{"formula": "Zn and Ti co-doped wurtzite Al0.67Sc0.33N (2.08% and 2.08% of cation sites, respectively)", "case": "fully relaxed, single Al30Sc16TiZnN48 SQS", "xc": "r²SCAN+rVV10", "volume per cation site [Å³]": 23.12, "c/a ratio": 1.525, "mean internal parameter u": 0.3963}